DFT results

We ran r²SCAN on BeMgZn₂S₄ (P4̄2m) ((100) plane strained biaxially by -1%) (remark: without LO-TO splitting) and found that its ω_max(Γ) is 492 cm-1.

When CoNi₂InSb (P3m1) is calculated with PBEsol, the electronic density of states near the Fermi level (within about 0.2 eV) is 0.774 states/eV per atom, the VRH shear modulus G is 56.27 GPa, the Young's modulus (Voigt–Reuss–Hill average) is 149.7 GPa, the C11 is 237.7 GPa, the C12 is 151.0 GPa and the C13 is 75.45 GPa.